{"compound": "AlHf4N3", "space_group": "P63/mmc", "system": "neutral Vac_Al, 48-atom host supercell, chemical potentials taken from the elemental phases", "method": "r2SCAN", "remark": "doubtful: it includes the strain energy of another functional's geometry", "energy of formation [eV]": 3.51}